First-principles data

compound	space group	case	functional	electronic DOS in a window of about ±0.4 eV centered on the Fermi energy [states/eV per atom]
V₃CN₂	P3̄m1, trigonal	neutral carbon monovacancy, 24-atom cell	LDA	0.738